First-principles data

## low-density a-InGaZnO<sub>4</sub> model with ρ = 5.53 g·cm⁻³, O atom (bonded to 1 In, 1 Ga and 1 Zn; 2.81 Å from the defect) at an O vacancy holding one H (charge +1; as H on metal; the missing O was bonded to 2 In and 1 Zn; nearest metals In at 2.1 Å, In at 2.1 Å, Zn at 2.7 Å, Zn at 3.6 Å and Zn at 3.6 Å)
LAK on r2SCAN geometries results
remark: such values missed their lab check; a learned potential made the glass
¹⁷O quadrupolar coupling constant C_Q: 4.93 MHz